Computed values

Crystal; Space group; Case; Method; Remark; Result
Pt; Fm-3m; H atom adsorption on the (111) surface, unreconstructed, with the B step (close-packed, with a triangular microfacet), on the vicinal (332) surface with terraces 12.8 Å wide, one H per 8.3 Å of step, with H at the step, in an hcp hollow, bonded to 1 Pt of the step's edge and 2 Pt of the terrace; DFT-PBEsol; converged only to about 0.04 eV; change in the work function from the clean surface's -0.02 eV
dissociation of adsorbed AlBr2Cl into AlBr2* and Cl* on Al-terminated Al3Ti(110); -; -; harmonic transition-state theory on optB88-vdW//rev-vdW-DF2; the same calculation in rev-vdW-DF2 missed its lab check on barriers; "log10 of the forward rate constant in s⁻¹ (200 °C) 10.6; log10 of the forward rate constant in s⁻¹ (300 °C) 11.0; log10 of the forward rate constant in s⁻¹ (400 °C) 11.3; log10 of the backward rate constant in s⁻¹ (300 °C, per site at unit coverages) 11.9; log10 of the reaction probability per collision from the gas (300 °C) 0.0"
the reaction Rh(C2H4)2(Cp)* → Rh(C2H4)(Cp)* + C2H4* on Rh(111) precovered with 1.3 (Cp) per nm²; -; 1.57 nm² cell; RPBE//rev-vdW-DF2; the reactant is unbound in this method, so this means little; activation barrier from the adsorbed reactant 0.91 eV
amorphous phase of In-Ga-Zn-O with 1:3:6 cation stoichiometry; -; "Zn atom (neighbours O at 1.95, 1.96, 1.96 and 2.13 Å; nearest metal Ga at 2.88 Å; 3.63 Å from the defect) at an O vacancy (charge +1; the missing O was bonded to 1 In, 2 Ga and 1 Zn; nearest metals Ga at 1.7 Å, Zn at 1.9 Å, In at 2.5 Å, Ga at 2.7 Å and Ga at 3.0 Å)"; LAK on r2SCAN geometries; "a learned potential made the glass; it may ionize in a larger cell; this form is never the stable one in HSE06"; "net s spin on the atom (in its PAW sphere) 0.007 electrons; net p spin on the atom (in its PAW sphere) 0.003 electrons; net d spin on the atom (in its PAW sphere) 0.001 electrons"
amorphous phase of In-Ga-Zn-O with 1:3:2 cation stoichiometry; -; "Zn atom (neighbours O at 1.88, 2.02 and 2.27 Å; H at 1.57 Å; nearest metal Zn at 3.11 Å; 1.57 Å from the defect) at an O vacancy holding two H (charge 0; as two H on metals; the missing O was bonded to 1 Ga and 3 Zn; nearest metals Ga at 1.8 Å, Zn at 2.0 Å, Zn at 2.2 Å, Zn at 2.2 Å and Ga at 3.0 Å)"; HSE06 ΔSCF on r2SCAN geometries; "not checked against measurements; a learned potential made the glass"; core-level Zn 2p binding-energy shift (relative to its element's mean in the defect-free film) 0.22 eV
cubic perovskite SrTiO3; -; interstitial Na (Na_i); r2SCAN with HSE06 band edges; a lower state may be missing; "highest stable charge 1 e; lowest stable charge 0.00 e"
aqueous [Ir(OH)3(H2O)3]⁺; -; octahedral, doublet; ωB97M-V/SMD//B3LYP-D4 with 12 explicit outer waters; -; mean total intrinsic atomic orbital charge on the outer waters 0.34 e
Al2Y; Fd-3m; Al on Y's site paired with one Y vacancy; RPBE + transition-state theory with r2SCAN vibrations; the same calculation in r2SCAN missed its lab check on diffusion in compounds; log10 of the defect's own diffusion coefficient in cm²/s at 300 °C -14.2
amorphous SiBCN containing 8 atomic percent hydrogen (modeled as Si28B24N54C8H10); -; one NH3 molecule; rev-vdW-DF2 on r2SCAN+rVV10 geometries; "not checked against measurements; the glass is a bond-switching model; for the intact gas, which may also react with the glass; in some cells the gas only turns or shifts at the saddle, or the barrier is only a lower bound for its path, or a lower path may be missing, or counted from a lower form of the glass"; "barrier to permeation (highest point of the easiest path through the glass, relative to the free gas, median over 5 cells) 0.71 eV; barrier to diffusion (highest point of the easiest path through the glass, relative to the lowest site, median over 5 cells) 2.69 eV"
gas-phase dissociation GeMe(OH)2⁺ → GeMe(OH)⁺ + OH; -; -; ωB97M-V//ωB97X-D3(BJ); not checked against measurements; dissociation energy at 0 K 4.19 eV
Pt on Se's site in free-standing monolayer 2H-MoSe2; -; -; hybrid DFT (HSE06); such sites, shapes and spins missed their lab check; "net spin moment (charge +1) 1 μB; distance from the Pt atom to its nearest neighbour, Mo (charge +1) 2.60 Å; Bader charge of the Pt atom (charge +1) -0.47 e; net spin moment (charge 0) 0.0 μB; distance from the Pt atom to its nearest neighbour, Mo (charge 0) 2.62 Å; Bader charge of the Pt atom (charge 0) -0.49 e"
Ge; Fd-3m; in compression along [111], other stresses relaxed; DFT (r2SCAN); -; "transverse strain (perpendicular to the load and to [1-10], at 12% compressive strain) 2.9 %; transverse strain (perpendicular to the load and to [1-10], at 14% compressive strain) 3.7 %; transverse strain (perpendicular to the load and to [1-10], at 16% compressive strain) 4.4 %; transverse strain (perpendicular to the load and to [1-10], at 17.4% compressive strain) 5.0 %; transverse strain (perpendicular to the load and to [1-10], at 18% compressive strain) 5.3 %; transverse strain (perpendicular to the load and to [1-10], at 19% compressive strain) 5.9 %"
gaseous TiCpH3; -; name: (cyclopentadienyl)trihydridotitanium; binary-encounter-Bethe (BEB) theory on Hartree-Fock orbitals with an ωB97M-V threshold; "not checked against measurements; Hartree-Fock's electronic state may differ from DFT's"; "peak total electron-impact ionization cross section 15.1 Å²; electron energy at the peak of the ionization cross section 74 eV"
C6H6* dissociation to cyclo[CCHCHCHCHCH]* and H* over Mo(111); -; -; harmonic transition-state theory on optB88-vdW//rev-vdW-DF2; the same calculation in rev-vdW-DF2 missed its lab check on barriers; "log10 of the forward rate constant in s⁻¹ (200 °C) 4.1; log10 of the forward rate constant in s⁻¹ (300 °C) 5.7; log10 of the forward rate constant in s⁻¹ (400 °C) 6.9; log10 of the backward rate constant in s⁻¹ (300 °C, per site at unit coverages) 5.8; log10 of the reaction probability per collision from the gas (300 °C) 0.0"
first transition state in the aqueous cleavage of the Si-O bond of Si(OSiH3)(OH)2-OSiH3 (a cluster model of SiO2) by two HF; -; "3 further explicit waters, etchant at 1 mol/L, its parts already together, associative path; at this point: Si-F forms and H transfer"; ωB97M-V/SMD//B3LYP-D4; -; "Si-O Wiberg bond order (bond to the leaving group) 0.61; intrinsic atomic orbital charge on the central Si 1.90 e; intrinsic atomic orbital charge on the leaving O -1.01 e; Si-F Wiberg bond order (forming bond) 0.24"
O-O dimer formed by self-trapped holes (peroxide, defect charge +2) in an amorphous oxide with cation ratio In:Ga:Zn = 3:1:2; -; on atoms within a few Å of an O site at the top of the valence band, originally bonded to Ga at 1.97 Å, Zn at 1.97 Å, Zn at 2.01 Å, Zn at 2.03 Å; HSE06 (relaxed in HSE06); "a learned potential made the glass; not checked against measurements, and a related check on crystals missed; one site in one model"; effective correlation energy U -0.47 eV
isolated neutral Cr–Au atom pair; -; lowest electronic state found, classical scattering by the repulsive part of the potential, by centre-of-mass energy; scalar-relativistic r2SCAN; not checked against measurements; "momentum-transfer cross section (at 100 eV) 4.38 Å²; momentum-transfer cross section (at 300 eV) 2.78 Å²; momentum-transfer cross section (at 1000 eV) 1.59 Å²; momentum-transfer cross section (at 3000 eV) 0.869 Å²"
third intermediate in the aqueous cleavage of the Si-N bond of Si(NH2)2(OH)-NHSiH3 (a cluster model of silicon nitride) by water (helped by NH3); -; "3 further explicit waters, etchant at 1 mol/L, associative path; at this point: adduct"; B3LYP-D4/C-PCM; -; Si-N distance (bond to the leaving group) 2.016 Å
polar orthorhombic (Pca21) Hf0.5Zr0.5O2 with Lu on 18.8% of the cation sites and compensating vacancies on 4.69% of the O sites; -; stress-free, one quasi-random Hf13Zr13Lu6O61 cell, single domain, axis 1 the long one and 3 along the polarization as counted from fluorite; DFT (LDA); "not checked against measurements; the polar phase is strongly distorted"; "piezoelectric constant d33 -1.7 pm/V; piezoelectric constant d31 4.2 pm/V; piezoelectric constant d32 -2.3 pm/V; piezoelectric constant d15 5.0 pm/V; piezoelectric constant d24 14.0 pm/V; piezoelectric constant d33,f of a clamped film (along c) -1.19 pm/V"
gaseous SiMe2(NHSiMe3); -; name: dimethyl(trimethylsilylamido)silicon; ωB97M-V//ωB97X-D3(BJ); not checked against measurements; "vertical ionization energy 6.48 eV; adiabatic ionization energy 5.29 eV; vertical electron affinity 0.23 eV; adiabatic electron affinity 1.09 eV; anion vertical detachment energy 1.82 eV"
the reaction Cu(acac)* + O* → Cu(CH3C(O)CHC(CH2)O)* + OH* on Cu(111); -; acac: acetylacetonate; harmonic transition-state theory on rev-vdW-DF2; this method missed its lab check on barriers; "log10 of the forward rate constant in s⁻¹ (200 °C, per site at unit coverages) 6.4; log10 of the forward rate constant in s⁻¹ (300 °C, per site at unit coverages) 7.3; log10 of the forward rate constant in s⁻¹ (400 °C, per site at unit coverages) 7.9; log10 of the backward rate constant in s⁻¹ (300 °C, per site at unit coverages) 8.0"
freestanding (010)-oriented ZrO2 thin film 6 cation layers thick, cut from the ferroelectric orthorhombic Pca2_1 phase; -; polar axis c, with 1 H2O taken up on each face per 27 Å² cell; one-shot HSE06 on r2SCAN+rVV10 orbitals and geometries; "this method missed its lab check; sensitive to the arrangement of H; the k-mesh can miss a band edge"; ionisation energy (from the bulk band edge, mean of both faces) 7.66 eV
OSG network (SiCOH) of composition Si22C22O33H66 with as many CH3 groups as silicon atoms; -; reaction Si-CH3 + NH3 → Si-NH2 + CH4 of one molecule with one Si-CH3 bond, at one 1.84 Å bond picked for a low transition state, with the attacked Si bonded to 3 O and 1 C, and the leaving C to 3 H and 1 Si at angles of 111°, 111° and 112° to the bond; transition-state theory on r2SCAN+rVV10; "not checked against measurements; the glass is a bond-switching model; no tunnelling or back reaction"; log10 of the prefactor in s⁻¹ (including the zero-point term, 900 °C) 12.3
perovskite BaTiO3 with 1 Y for Ti and 1 F for O in 8 formula units; -; lowest arrangement found, stress-free, space group P1, pseudocubic axes a ≤ b ≤ c, single domain at 0 K and fixed strain; DFT (LDA); "the same calculation in r2SCAN+rVV10 missed its lab check; the cell is polar, so this may be a frozen ferroelectric's response"; "mean static permittivity 40.6; static permittivity along a 46.7; static permittivity along b 38.7; static permittivity along c 36.2"